Computed values

Compound & Symmetry & Case & Theory & Remark & Result \\
\hline
Mn2FeGe & Ama2 & -4.5% uniaxial strain along [001] & PBE & - & maximum first-shell bond length around manganese 2.666 angstrom; mean lateral strain ε$_{lat}$ 1.222 % \\
Pb$_{2}$SnZrO$_{6}$ & #123 & - & revTPSS & - & calculated band gap 2.45 eV \\
PtRuNi$_{2}$Si$_{4}$ & #6 & - & vdW-DF2 & - & atomic volume 14.6 A^3/atom \\
Li3Cu4NbO8 & C2/m & -1.2% uniaxial strain along [001] & MACE-MPA-0 (machine-learned potential) & - & E$_{strained}$ − E$_{unstrained}$ 0.701 meV per atom; uniaxial stress σ (positive in tension) -1.879 GPa \\
Pb5Ge7 & C2 & - & PET-OMat-S (machine-learned potential) & doubtful: it relaxed to a cell whose proportions differ from the given one's by over 8%; without LO-TO splitting & top zone-centre optical mode 198 cm-1 \\
RuIr & #187 & - & PBEsol & - & theoretical density 17.77 g cm⁻³; mean distance to the closest neighbouring atom 2.666 angstrom; cell parameter a 2.707 angstrom; unit-cell edge length c 4.320 angstrom; ⟨d⟩ from the Ru site to its 12 NNs 2.687 angstrom \\
LaH$_{2}$F & #191 & -3% [11$\bar{2}$0] uniaxial strain, lateral dimensions fixed & r2SCAN & without LO-TO splitting & top zone-centre optical mode 1210 cm-1 \\
ordered Mg$_{0.2}$Cd$_{0.8}$O & #8 & +2% [010] uniaxial strain, lateral dimensions fixed & HSE03 & - & calculated minimum direct energy gap 1.290 eV \\
W$_{3}$MoGeSi$_{7}$ & #8 & under biaxial strain of +1.2% in the (001) plane & PET-MAD-S 1.6 (machine-learned potential) & - & atomic volume 13.8 A^3/atom \\
Pr$_{3}$InO & #221 & - & HSEsol & - & calculated band gap 0.00 eV \\
Al2PAs & P3m1 & -2.4% uniaxial strain along [0001] & PBEsol & - & mean lateral strain ε$_{lat}$ 0.525 % \\
ordered Mg$_{0.5}$Zn$_{0.5}$O & #31 & - & PBE0 & doubtful: it includes the strain energy of another functional's geometry & configurational energy (P3m1 ordering taken as zero) -0.387 meV per atom \\
YPaO$_{4}$ & #141 & under biaxial strain of +3% in the (001) plane & PBEsol & - & static ε$_{r}$ 27.0 \\
cubic barium titanate & - & - & r2SCAN & doubtful & reciprocal of the direction-averaged inverse hole effective mass 1.121 mₑ \\
gamma-indium monoselenide & - & [0001] axis strained uniaxially by +1% & PBE+D3(BJ) & - & softest optical mode frequency at q = 0 (negative if unstable) 38.14 cm-1 \\
Sr$_{2}$RuNbO$_{6}$ & #87 & - & PBEsol & doubtful & density of states N(E) averaged over approximately E$_{F}$ ± 0.4 eV 0.300 states/eV per atom; DOS spin polarization near E$_{F}$ -52.25 % \\